compound & space group & case & method & remark & result \\
\hline
SiTaTe & P4/nmm, tetragonal & two-dimensional crystal, 2 ML & HSE06+D3(BJ) & - & average DOS within approximately ±0.2 eV of the Fermi level 0.328 states/eV per atom \\
AgCu$_{5}$ & P4/mmm, tetragonal & - & HISS & - & average DOS within approximately ±0.2 eV of the Fermi level 0.211 states/eV per atom \\
(001) Pt$_{4}$Sn surface & Imma, orthorhombic & d$_{slab}$ = 7.3 Å & DFT (PBEsol) & - & average DOS within approximately ±0.2 eV of the Fermi level 0.993 states/eV per atom \\
Al$_{2}$CuNi & Fm$\bar{3}$m, cubic & - & DFT (PBEsol) & - & average DOS within approximately ±0.2 eV of the Fermi level 0.223 states/eV per atom; average electron speed at the Fermi level 10.52 10⁵ m/s; G$_{VRH}$ 66.49 GPa; VRH Young's modulus 174.4 GPa; C$_{11}$ 191.8 GPa; C$_{12}$ 136.0 GPa \\
(11$\bar{2}$0) N$_{2}$TiW surface & P3m1, trigonal & d$_{slab}$ = 4.6 Å & DFT (PBEsol) & - & average DOS within approximately ±0.2 eV of the Fermi level 0.457 states/eV per atom \\
Zr4GaSnC2 & P-6m2 & (11-20) surface, 8.3 Å film & DFT-LDA & - & average DOS within approximately ±0.2 eV of the Fermi level 0.597 states/eV per atom \\
Ca$_{2}$Pd$_{2}$Sr & P4/mbm, tetragonal & - & r2SCAN+SOC & doubtful & average DOS within approximately ±0.2 eV of the Fermi level 0.294 states/eV per atom \\
Fe4PtNi & Pmmm & (110) surface, 4.2 Å film & HSE12s & - & average DOS within approximately ±0.2 eV of the Fermi level 0.314 states/eV per atom; largest atomic spin magnetic moment 3.531 Bohr magnetons \\
TaB2 & I41/amd & (110) surface, 11.2 Å film & r2SCAN+D3(BJ)+SOC & - & average DOS within approximately ±0.2 eV of the Fermi level 0.249 states/eV per atom \\
TaRuCoZn & F-43m & (110) surface, 4.2 Å film & r2SCAN meta-GGA & doubtful & average DOS within approximately ±0.2 eV of the Fermi level 0.867 states/eV per atom \\
(110) CoRuY$_{2}$ surface & Fm$\bar{3}$m, cubic & d$_{slab}$ = 7.1 Å & WC & - & average DOS within approximately ±0.2 eV of the Fermi level 1.280 states/eV per atom; spin polarisation near the Fermi level -50.37 %; largest atomic spin magnetic moment 0.895 Bohr magnetons \\
(100) BiSbTi$_{2}$Zr$_{2}$ surface & I4mm, tetragonal & d$_{slab}$ = 7.9 Å & r2SCAN meta-GGA & - & average DOS within approximately ±0.2 eV of the Fermi level 1.156 states/eV per atom \\